Calculated properties

cubic cobalt monoaluminide (CoAl) (Pm-3m), free-standing (110) slab, 1.4 nm thick,, 7 monolayers, 300 K, transport along [001] by r2SCAN on rescaled PBEsol geometries (remark: not checked against measurements) -> ballistic conductance divided by width (G_b/W) 10.9 G₀/nm, ballistic Landauer conductance per cross-sectional area G/A 0.607 ×10¹⁵ S/m², ballistic conductance per unit area relative to bulk 1.46, σ/σ_bulk in the constant relaxation time approximation with τ = τ_bulk 1.07